An In atom (bonded to 5 O at 2.10 to 2.17 Å) in a-InGaZnO₄ (cooling rate 270 K/ps) (defect-free quenched configuration #1) was studied in r²SCAN with semicore states (remark: such values missed their lab check, which had only other elements; a learned potential made the glass; the sign means little, as η is near 1), where its quadrupole coupling C_Q of ¹¹⁵In equals 158 MHz.